Simulation summary

With PBE, we obtain for a 2D sheet of niobium sulfide (NbS2) a vacuum work function of 5.37 eV.
Calculations on the (11-20) surface of TiRh intermetallic (space group P-6m2) (7.1 Å film) with WC yield a vacuum work function of 4.02 eV.